Calculated properties

Calculations on neutral antisite Sc on the Ga sublattice in Sc₂CoGa in Fm-3m (32-atom supercell, elemental reference states) with r2SCAN+rVV10 (remark: not the ground state) yield an E_form of 3.1 eV.

With DFT (r2SCAN), we obtain for a neutral missing Mo atom (site 1 of 3) in NbW₆Mo₅ in Immm (24-atom supercell, elemental reference states) an E_form of 4.2 eV.

Calculations on neutral antisite Zr on the vanadium sublattice in Zr₂VNi₃ in R-3m (24-atom supercell, elemental reference states) with DFT-PBEsol yield an E_form of 0.5 eV.

With SOGGA11, we obtain for a neutral missing Zr atom (next to 2 Ge and 2 Si) in Zr₃GeSi in C2/m (30-atom supercell, elemental reference states) (remark: doubtful: it includes the strain energy of another functional's geometry) an E_form of 2.5 eV.

Calculations on a neutral In vacancy (site 4 of 6) in In3NP2 in P3m1 (36-atom cell, from the pure elements) with mBEEF (remark: doubtful: it includes the strain energy of another functional's geometry) yield an E_form of 4.1 eV.

Calculations on neutral antisite Y on the Ge sublattice (site 1 of 2) in Y₈Ge₅Te in I-4 (28-atom supercell, elemental reference states) with hybrid DFT (HSE06) (remark: doubtful: it includes the strain energy of another functional's geometry) yield an E_form of 4.9 eV.

Calculations on neutral antisite Se on the Sn sublattice in SnGeSSe₃ in C2/m (24-atom supercell, elemental reference states) with PET-MAD-S 1.6+D3(BJ) (machine-learned potential) yield an E_form of 2.1 eV.

With r2SCAN+D3(BJ), we obtain for a neutral missing Cd atom (site 3 of 4) in Cd₄Hg₂Se₃Te₃ in P3m1 (36-atom supercell, elemental reference states) (remark: doubtful) an E_form of 3.5 eV.

Calculations on a neutral Mo vacancy in W3Mo in C2/m (32-atom cell, Mo-rich) with DFT (LDA) (remark: doubtful: it includes the strain energy of another functional's geometry) yield an E_form of 3.5 eV.

Calculations on a neutral missing P atom (next to 2 B) in GaB₃N₂P₂ in Cm (32-atom supercell, elemental reference states) with r2SCAN+rVV10 yield an E_form of 1.6 eV.

Calculations on a neutral N interstitial in SrIr4Zn8 in C2/m (26-atom cell, from the pure elements) with DFT-PBEsol yield an E_form of 1.4 eV.

Calculations on neutral antisite Ta on the W sublattice (next to 1 Mo and 7 Ta) in Ta₅W₆Mo in Immm (24-atom supercell, elemental reference states) with DFT (r2SCAN) yield an E_form of 0.2 eV.

With hybrid DFT (HSE06), we obtain for a neutral missing Te atom (next to 3 Hg and 1 Zn) in HgZn₂STe₂ in P3m1 (24-atom supercell, elemental reference states) (remark: doubtful: it includes the strain energy of another functional's geometry) an E_form of 1.2 eV.

Calculations on a neutral missing Pt atom (next to 7 Ag and 5 Pt) in Pt₇Ag₅ in P2/m (Pt-rich limit, 24-atom supercell) with DFT-PBEsol yield an E_form of 1.0 eV.

With rSCAN, we obtain for a neutral As-on-Nb antisite in AsNbO4 in Pc (24-atom cell, from the pure elements) (remark: doubtful: it includes the strain energy of another functional's geometry) an E_form of 6.0 eV.

With DFT (LDA), we obtain for a neutral missing N atom (site 6 of 6) in Ga₂AlN₃ in Pm (24-atom supercell, elemental reference states) (remark: doubtful: it includes the strain energy of another functional's geometry) an E_form of 3.7 eV.